First-principles data

formula, symmetry, case, method, result
Mo2V2STe7, P3m1, +1% uniaxial strain along [0001], HSE06+D3(BJ), calculated Eg 0.0 eV
NaLi2MoO4, I-42m, -, r2SCAN, net spin moment 0.1 Bohr magnetons per atom